Simulation summary

PBEsol predicts that Cu3Ru surface alloy on Cu(111), confined to the top layer (remark: the added element's arrangement is assumed) has an ε_d (surface-layer Cu, E_F = 0) of -2.46 eV and an ε_d (surface-layer Ru, E_F = 0) of -1.03 eV.